Computed values

formula  functional  remark  result
reaction Mo((CH3)3CN)2(C2H5)Cl* + H* → Mo((CH3)3CN)2Cl* + C2H6* on Mo(110)  rev-vdW-DF2  the barrier may be far too high, as the path may not begin at the reactant's lowest pose  molybdenum-carbon distance in the activated complex (bond being broken) 2.32 Å; TS C···H distance (bond formation) 1.58 Å; absolute value of the transition-state imaginary frequency, frozen slab 881 cm^-1; Bader charge on the adsorbate in the transition state (net) -1.72 e; ΔZPE‡ (forward) -0.03 eV
Mo(CO)* dissociation to Mo* + CO* over Si-terminated Mo5Si3(110)  rev-vdW-DF2  -  molybdenum-carbon distance in the activated complex (bond being broken) 3.97 Å; absolute value of the transition-state imaginary frequency, frozen slab 36 cm^-1; Bader charge on the adsorbate in the transition state (net) -0.32 e; ΔZPE‡ (forward) 0.01 eV
reaction MoH2Cp2* + H* → MoH2(Cp)* + CpH* on Mo/N-terminated β-Mo2N(001)  rev-vdW-DF2  the saddle is only one stage's, and another may be higher; DFT didn't follow the whole path  molybdenum-carbon distance in the activated complex (bond being broken) 2.46 Å; TS C···H distance (bond formation) 1.40 Å; absolute value of the transition-state imaginary frequency, frozen slab 932 cm^-1; Bader charge on the adsorbate in the transition state (net) -1.06 e; ΔZPE‡ (forward) 0.05 eV
reaction Mo(cyclo[CCHCHCHCHCH])* → Mo* + cyclo[CCHCHCHCHCH]* on Si-terminated tetragonal MoSi2(112)  rev-vdW-DF2  DFT didn't follow the whole path  molybdenum-carbon distance in the activated complex (bond being broken) 2.37 Å; absolute value of the transition-state imaginary frequency, frozen slab 73 cm^-1; Bader charge on the adsorbate in the transition state (net) -0.41 e; ΔZPE‡ (forward) -0.05 eV
reaction MoHCp2* → MoH(Cp)* + (Cp)* on Si-terminated Mo3Si(110)  rev-vdW-DF2  -  molybdenum-carbon distance in the activated complex (bond being broken) 2.52 Å; absolute value of the transition-state imaginary frequency, frozen slab 50 cm^-1; Bader charge on the adsorbate in the transition state (net) -1.49 e; ΔZPE‡ (forward) -0.13 eV